First-principles data

Q: What does DFT (r2SCAN) give for CaRhO6Br [#149]?
A: The calculated density is 4.778 g/cm³, the average nearest-neighbour interatomic distance is 1.932 angstrom, the cell length a is 5.057 angstrom, the cell parameter along the c axis is 5.004 angstrom and the mean distance between the bromine site and the 6 closest atoms is 1.865 angstrom.

Task: estimate the rVV10 result for PbGeS2Se2 [#12].
Answer: calculated density 5.886 g/cm³, average nearest-neighbour interatomic distance 2.755 angstrom, cell length a 7.070 angstrom, unit-cell parameter b 3.944 angstrom, cell parameter along the c axis 10.24 angstrom and lattice parameter β (conventional cell) 97.18 degrees